Within HSE, the thallium strontium manganese bromide TlSrMnBr5 (C2/c) is found to have a sizes of the largest moments within atomic spheres (Mn) of 4.44 μB.
ScIBr (P21/m) was studied in HSE, where its sizes of the largest moments within atomic spheres (Sc) equals 0.56 μB.
the strontium iridium nitride Sr3IrN3 (P63/m) was studied in HSE, where its sizes of the largest moments within atomic spheres (Ir) equals 0.17 μB and its sizes of the largest moments within atomic spheres (N) equals 0.13 μB.
AgSiTeO6 (C2/c) was studied in HSE, where its sizes of the largest moments within atomic spheres (Ag) equals 0.57 μB.